Calculated properties

As1 Na1 Pd1 (space group Cmcm) was studied in r2SCAN, where its ρ_calc equals 5.85 g cm⁻³ and its electronic density of states at the Fermi level N(EF) equals 0.10 per eV per atom.

Within r2SCAN+rVV10, Cr1 Ga1 Mo1 Sc1 (space group P42/mmc) is found to have a ρ_calc of 6.54 g cm⁻³, a formation energy with respect to competing phases of 327 meV per atom and a cohesive energy (E_coh) of 4.27 eV atom⁻¹.

Within r2SCAN+rVV10, Cs4 P3 Ta1 (space group Immm) is found to have a ρ_calc of 4.02 g cm⁻³, a formation energy with respect to competing phases of 160 meV per atom and a cohesive energy (E_coh) of 3.25 eV atom⁻¹.

Within r2SCAN+rVV10, Ag1 Cs2 Sb1 Te4 (space group I-42m) is found to have a ρ_calc of 5.45 g cm⁻³, a formation energy with respect to competing phases of 63 meV per atom and a cohesive energy (E_coh) of 2.77 eV atom⁻¹.

Cd1 F4 K2 (space group I4/mmm) was studied in r2SCAN, where its ρ_calc equals 3.49 g cm⁻³, its formation energy with respect to competing phases equals 22 meV per atom and its cohesive energy (E_coh) equals 3.65 eV atom⁻¹.

Ca2 N1 Na2 (space group P-3m1) was studied in r2SCAN, where its ρ_calc equals 1.62 g cm⁻³, its formation energy with respect to competing phases equals 11 meV per atom, its cohesive energy (E_coh) equals 2.75 eV atom⁻¹ and its electronic density of states at the Fermi level N(EF) equals 0.34 per eV per atom.

Ga4 V2 Zn1 (space group P4/mbm) was studied in r2SCAN+rVV10, where its ρ_calc equals 7.14 g cm⁻³, its formation energy with respect to competing phases equals 3 meV per atom, its cohesive energy (E_coh) equals 3.64 eV atom⁻¹ and its electronic density of states at the Fermi level N(EF) equals 0.17 per eV per atom.

I4 Li3 Na1 (space group Pmn21) was studied in r2SCAN, where its ρ_calc equals 3.22 g cm⁻³, its formation energy with respect to competing phases equals 22 meV per atom and its cohesive energy (E_coh) equals 2.75 eV atom⁻¹.